[DFT (PBEsol)] AlNi (Pm-3m), randomly distributed H interstitials, concentration of 11.8 per 100 host sites: typical dNN(H–H) = 3.40 Å, typical separation of H from its nearest Al neighbour = 2.04 Å, typical separation of H from its nearest Ni neighbour = 1.59 Å, typical dNN(Al–Al) = 2.84 Å, typical separation of Al from its nearest Ni neighbour = 2.43 Å, typical dNN(Ni–Ni) = 2.77 Å
[HISS] substitutional F at the O site in a-InGaZnO with In:Ga:Zn = 4:2:3, on a fourfold-coordinated O site with Zn (1.92, 1.99, 2.00 Å) and In (2.17 Å) neighbors in the pristine host (remark: a learned potential made the glass; not checked against measurements; one site in one model; includes a lasting rearrangement of the glass): transition level (−1/+1) below Ec = -0.40 eV
[scalar-relativistic r2SCAN] pair of neutral Ga and Pt atoms in vacuum, minimum-energy electronic state among those found: energy of the highest occupied orbital at an internuclear distance of 0.8 Å = -3.85 eV, energy of the highest occupied orbital at an internuclear distance of 0.9 Å = -4.16 eV, energy of the highest occupied orbital at an internuclear distance of 1 Å = -4.16 eV, energy of the highest occupied orbital at an internuclear distance of 1.1 Å = -3.51 eV, energy of the highest occupied orbital at an internuclear distance of 1.2 Å = -4.30 eV, energy of the highest occupied orbital at an internuclear distance of 1.3 Å = -4.56 eV
[r2SCAN meta-GGA] missing In atom near the interface of amorphous HfO2 with amorphous In3GaZn2O8, 3.2 angstroms inside the In3GaZn2O8 (amorphous) from interface 1 (remark: one site in one model; one charge is only metastable; the glass itself may hold the carrier; includes a wider rearrangement of the stack; a broken-symmetry spin state; the same calculation in HSE06 missed its lab check): (+2/+1) charge transition level above the VBM of amorphous In3GaZn2O8 = -0.51 eV
[rev-vdW-DF2] reaction MoCp(CO)2(NO)* → Mo(cyclo[CCHCHCHCH])(CO)2(NO)* + H* on Mo(111) (remark: the barrier may be too low, as DFT didn't follow the whole path; it probably has a faster way to split): r(C···H) of the scissile bond in the transition structure = 1.71 Å, ν‡ (magnitude of the imaginary frequency, fixed slab) = 728 cm⁻¹, net adsorbate charge at the transition state from Bader analysis = -2.96 e, zero-point energy contribution to the forward activation barrier = -0.22 eV
[r2SCAN meta-GGA] interstitial O at the coincidence interface of CoAl(110) with Si-terminated 3C-SiC(111), most energetically favourable site, 1 impurity atom per 0.90 nm², cell matching 8:11, misorientation 12.4°, strain on SiC 3.1%/-3.3% (remark: an idealized interface, with no sites tried inside the SiC; may not be fully relaxed; the host has moments that may be an artifact; the interface was relaxed in a higher electronic state): nearest Si neighbour distance from the O solute = 1.68 Å, nearest Al neighbour distance from the O solute = 1.84 Å, nearest Co neighbour distance from the O solute = 2.01 Å, O solute charge from Bader analysis = -1.74 e, Hirshfeld magnetic moment on the O solute atom = 0.01 Bohr magnetons, Voronoi volume VV of solute O = 9.3 Å³
[PBEsol ΔSCF on r2SCAN+rVV10 geometries] clean W(110) surface, B atom (in BCl; bonded to Cl, and to 4 W of the surface) of reacted BCl3 (split into BCl (on W) and 2 × Cl (on W)), coverage = 0.88/nm2 (remark: not checked against measurements; other products may be lower): EB(B 1s) + Φ(adsorbate-free surface) − EB(B 1s of B bonded to 3 Cl in gas-phase BCl3) = -6.35 eV
[r2SCAN + T-matrix and Boltzmann transport] bixbyite In2O3 (Ia-3), boron in an interstitial position, +3 charge state, 1 × 10²⁰ defects per cm³, excluding phonon scattering by free carriers (remark: this method missed its lab check on dopants that give free carriers; the defect's scattering is probably a little low): phonon heat conductivity at a temperature of 200 K = 14.5 W/m·K, phonon heat conductivity at a temperature of 400 K = 7.64 W/m·K, phonon heat conductivity at a temperature of 600 K = 5.44 W/m·K